Simulation summary

## MgO2Sr (Pnma), hole-type charge carriers
HSE06+SOC results
thermopower S with 1e+18 carriers/cm³ at 600 K: 792 μV/K
thermopower S with 1e+19 carriers/cm³ at 600 K: 594 μV/K
thermopower S with 1e+20 carriers/cm³ at 600 K: 395 μV/K
thermopower S with 1e+21 carriers/cm³ at 600 K: 200 μV/K

## MnS6Te2 (C2/m), at T = 300 K
r2SCAN+rVV10 results
frequency ω at which the normalized cumulative κL reaches 50%: 49 cm^-1
frequency ω at which the normalized cumulative κL reaches 90%: 124 cm^-1

## Al2Se3TeZn (P1)
r²SCAN results
powder d_eff: 16.9 pm/V
largest second-harmonic generation d coefficient for all-parallel polarisations: 26.0 pm/V
Miller's delta: 0.124 pm/V

## MgSe4Y2 spinel
r2SCAN+rVV10 results
mean on-site force constant Φii of Y: 129 N/m
mean on-site force constant Φii of Mg: 79 N/m
mean on-site force constant Φii of Se: 100 N/m